DFT results

According to transition-state theory on HSE06-D3(BJ)//r2SCAN+rVV10, the etch step (*O)Si(OH)3 + H2O(g) → *OH + Si(OH)4(g) (H2O breaking the last Si-O back bond; once the site has reacted with 2 H2O) on α-cristobalite SiO2(101) with 4.9 NH2 per nm² (1.63 nm² cell) (remark: r2SCAN+rVV10 missed its lab check on barriers; a lower path may exist; the surface is metastable, as it has a lower form) has a log10(r/s⁻¹) for barrier crossing per vacant site from the gas at 1 Torr and 25 °C of -18.3, a log10(r/s⁻¹) for barrier crossing per vacant site from the gas at 1 Torr and 250 °C of -10.1, a log10(r/s⁻¹) for barrier crossing per vacant site from the gas at 1 Torr and 600 °C of -5.6, a log10 k (k in s⁻¹, reaction from the adsorbed state, 25 °C) of -16.5, a log10 k (k in s⁻¹, reaction from the adsorbed state, 250 °C) of -4.1 and a log10 k (k in s⁻¹, reaction from the adsorbed state, 600 °C) of 2.5.